crystal	system	theory	remark	energy to move that O into the electrode [eV]
ferroelectric Pca2_1 Hf0.5Zr0.5O2(001) film sandwiched between Pt(110) electrodes under short-circuit conditions	8 cation planes thick, ordered alloy, fcc Pt strained to fit the film, abrupt single-domain model, polarization counted from cubic fluorite, polarized from bottom to top, with one O moved from the film's outermost layer into the electrode at the top interface, one per 79 Å², neutral cell	RPBE on r²SCAN+rVV10 geometries	not checked against measurements; the electrode is strained by up to 5.7%; an electrode reconstructed; the defect is spread over several sites; includes a change in the film far from the defect; includes the electrode's rearranging; an unfinished lab check has two electrodes in the wrong order	2.93
orthorhombic (Pca2_1) Hf0.5Zr0.5O2(001) ferroelectric capacitor with O-terminated IrO2(100) electrodes at zero bias	8 cation planes thick, ordered alloy, rutile IrO2 strained to fit the film, abrupt single-domain model, polarization counted from cubic fluorite, polarized from bottom to top, with one O moved from the film's outermost layer into the electrode at the bottom interface, one per 79 Å², neutral cell	RPBE on r²SCAN+rVV10 geometries	not checked against measurements; the defect is spread over several sites; an unfinished lab check has two electrodes in the wrong order; the film became distorted at an interface	5.11
a shorted capacitor of polar (Pca21) Hf0.5Zr0.5O2 (001) between CoAl(110) electrodes	8 cation planes thick, ordered alloy, CsCl-type CoAl strained to fit the film, abrupt single-domain model, polarization counted from cubic fluorite, polarized from bottom to top, with one O moved from the film's outermost layer into the electrode at the bottom interface, one per 79 Å², neutral cell	spin-polarized r²SCAN+rVV10 on geometries relaxed without spin	not checked against measurements; the electrode is strained by up to 6.9%; an unfinished lab check has two electrodes in the wrong order	3.19
a shorted capacitor of polar (Pca21) Hf0.5Zr0.5O2 (001) between Co-ended CoSi2(001) electrodes	8 cation planes thick, ordered alloy, fluorite-type CoSi2 strained to fit the film, abrupt single-domain model, polarization counted from cubic fluorite, polarized from bottom to top, with one O moved from the film's outermost layer into the electrode at the top interface, one per 53 Å², neutral cell	PBEsol on r²SCAN+rVV10 geometries	not checked against measurements; the electrode is strained by up to 5.1%; an unfinished lab check has two electrodes in the wrong order	3.31
ferroelectric Pca2_1 Hf0.5Zr0.5O2(001) film sandwiched between W(110) electrodes under short-circuit conditions	8 cation planes thick, ordered alloy, bcc W strained to fit the film, abrupt single-domain model, polarization counted from cubic fluorite, polarized from bottom to top, with one O moved from the film's outermost layer into the electrode at the top interface, one per 79 Å², neutral cell	PBEsol on r²SCAN+rVV10 geometries	not checked against measurements; an unfinished lab check has two electrodes in the wrong order	3.02
ferroelectric Pca2_1 Hf0.5Zr0.5O2(001) film sandwiched between Rh(110) electrodes under short-circuit conditions	8 cation planes thick, ordered alloy, fcc Rh strained to fit the film, abrupt single-domain model, polarization counted from cubic fluorite, polarized from bottom to top, with one O moved from the film's outermost layer into the electrode at the bottom interface, one per 79 Å², neutral cell	RPBE on r²SCAN+rVV10 geometries	not checked against measurements; the moved atom left the layer that it was put in; an unfinished lab check has two electrodes in the wrong order	2.22
orthorhombic (Pca2_1) Hf0.5Zr0.5O2(001) ferroelectric capacitor with Ta-terminated TaN(111) electrodes at zero bias	8 cation planes thick, ordered alloy, rock-salt TaN strained to fit the film, abrupt single-domain model, polarization counted from cubic fluorite, polarized from bottom to top, with one O moved from the film's outermost layer into the electrode at the top interface, one per 79 Å², neutral cell	spin-polarized r²SCAN+rVV10 on geometries relaxed without spin	not checked against measurements; an electrode reconstructed; the vacancy moved or changed its form; the defect is spread over several sites; an unfinished lab check has two electrodes in the wrong order	1.30
a shorted capacitor of polar (Pca21) Hf0.5Zr0.5O2 (001) between Ir(110) electrodes	8 cation planes thick, ordered alloy, fcc Ir strained to fit the film, abrupt single-domain model, polarization counted from cubic fluorite, polarized from bottom to top, with one O moved from the film's outermost layer into the electrode at the bottom interface, one per 79 Å², neutral cell	LDA on r²SCAN+rVV10 geometries	not checked against measurements; an unfinished lab check has two electrodes in the wrong order	4.62
RhAl(110)/Pca2_1-Hf0.5Zr0.5O2(001)/RhAl(110) heterostructure under short-circuit boundary conditions	8 cation planes thick, ordered alloy, CsCl-type RhAl strained to fit the film, abrupt single-domain model, polarization counted from cubic fluorite, polarized from bottom to top, with one O moved from the film's outermost layer into the electrode at the bottom interface, one per 79 Å², neutral cell	r²SCAN+rVV10	not checked against measurements; an electrode reconstructed; an unfinished lab check has two electrodes in the wrong order	1.36
ferroelectric Pca2_1 Hf0.5Zr0.5O2(001) film sandwiched between Mo(110) electrodes under short-circuit conditions	8 cation planes thick, ordered alloy, bcc Mo strained to fit the film, abrupt single-domain model, polarization counted from cubic fluorite, polarized from bottom to top, with one O moved from the film's outermost layer into the electrode at the bottom interface, one per 79 Å², neutral cell	LDA on r²SCAN+rVV10 geometries	not checked against measurements; the moved atom left the layer that it was put in; an unfinished lab check has two electrodes in the wrong order	2.12
a shorted capacitor of polar (Pca21) Hf0.5Zr0.5O2 (001) between IrAl(110) electrodes	8 cation planes thick, ordered alloy, CsCl-type IrAl strained to fit the film, abrupt single-domain model, polarization counted from cubic fluorite, polarized from bottom to top, with one O moved from the film's outermost layer into the electrode at the bottom interface, one per 79 Å², neutral cell	LDA on r²SCAN+rVV10 geometries	not checked against measurements; an unfinished lab check has two electrodes in the wrong order	2.60